First-principles data

amorphous oxide with a metal composition of In:Ga:Zn = 1:4:1, O atom (of a hydroxyl; neighbours Ga at 2.02 Å (which has 5 O), Zn at 2.04 Å (3 O), In at 2.29 Å (6 O); H at 0.974 Å; 0.97 Å from the defect) at interstitial H (charge -1; as a hydroxyl; nearest metals Zn at 2.3 Å, Ga at 2.3 Å, In at 2.5 Å, Ga at 2.8 Å and Ga at 3.0 Å) by DFT (r2SCAN) (remark: such values missed their lab check; a learned potential made the glass; metals trap two of the electrons, and in HSE06 such forms are almost never as stable as charge +1) -> ¹⁷O quadrupole coupling constant (C_Q) -5.22 MHz, EFG asymmetry parameter η 0.17
amorphous In-Ga oxide (In:Ga = 2:1), O atom (bonded to 3 In; 2.59 Å from the defect) at an O vacancy with one H 4.1 Å away (charge -1; as H on metal; the missing O was bonded to 1 In and 2 Ga; the metals nearest to the vacant site are In at 1.6 Å, In at 1.6 Å, In at 2.9 Å, In at 3.2 Å and Ga at 3.5 Å) by LAK on r²SCAN geometries (remark: such values missed their lab check; a learned potential made the glass; metals trap two of the electrons, and in HSE06 such forms are almost never as stable as charge +1) -> ¹⁷O quadrupole coupling constant (C_Q) 5.69 MHz
amorphous indium gallium oxide with an atomic In:Ga ratio of 1:2, O atom (bonded to 2 Ga at 1.77 to 1.78 Å), pristine structure from quench run 6 by r²SCAN with semicore states (remark: such values missed their lab check; a learned potential made the glass) -> ¹⁷O quadrupole coupling constant (C_Q) -6.67 MHz
amorphous indium gallium oxide with an atomic In:Ga ratio of 1:5, O atom (bonded to 1 In and 2 Ga; 3.13 Å from the defect) at interstitial H (charge -1; as a hydroxyl; nearest metals Ga at 2.5 Å, In at 2.7 Å, Ga at 2.7 Å, Ga at 2.9 Å and Ga at 2.9 Å) by HSE06 on r²SCAN geometries (remark: such values missed their lab check; a learned potential made the glass; metals trap two of the electrons, and in HSE06 such forms are almost never as stable as charge +1) -> ¹⁷O quadrupole coupling constant (C_Q) 5.33 MHz
amorphous gallium zinc oxide with an atomic Ga:Zn ratio of 2:1, O atom (bonded to 1 Ga and 3 Zn; to 1 Ga and 2 Zn without the defect; 3.97 Å from the defect) at interstitial H (charge +1; as a hydroxyl; nearest metals Ga at 2.3 Å, Ga at 2.6 Å, Ga at 2.7 Å, Ga at 3.1 Å and Ga at 3.3 Å) by DFT (r2SCAN) (remark: such values missed their lab check; a learned potential made the glass; includes a lasting rearrangement of the glass; the sign means little, as η is near 1) -> ¹⁷O quadrupole coupling constant (C_Q) -3.35 MHz, EFG asymmetry parameter η 0.99
amorphous indium zinc oxide with an atomic In:Zn ratio of 2:1, O atom (bonded to 3 In; 2.80 Å from the defect) at an O vacancy with one H 2.7 Å away (charge -1; as H on metal; the missing O was bonded to 3 In and 1 Zn; the metals nearest to the vacant site are In at 1.5 Å, In at 2.1 Å, Zn at 2.2 Å, In at 2.4 Å and In at 3.7 Å) by LAK on r²SCAN geometries (remark: such values missed their lab check; a learned potential made the glass; it may ionize in a larger cell; metals trap two of the electrons, and in HSE06 such forms are almost never as stable as charge +1) -> ¹⁷O quadrupole coupling constant (C_Q) 3.71 MHz
amorphous In-Ga-Zn oxide (In:Ga:Zn = 3:2:1), O atom (bonded to 2 In and 1 Ga at 1.85 to 2.10 Å), defect-free, quenched sample 4 by r²SCAN with semicore states (remark: such values missed their lab check; a learned potential made the glass) -> ¹⁷O quadrupole coupling constant (C_Q) 5.83 MHz
amorphous gallium zinc oxide with an atomic Ga:Zn ratio of 5:1, O atom (bonded to 3 Ga; 3.76 Å from the defect) at interstitial H (charge +1; as a hydroxyl; nearest metals Ga at 2.4 Å, Ga at 2.5 Å, Ga at 2.5 Å, Zn at 3.0 Å and Ga at 3.1 Å) by LAK on r²SCAN geometries (remark: such values missed their lab check; a learned potential made the glass) -> ¹⁷O quadrupole coupling constant (C_Q) 5.83 MHz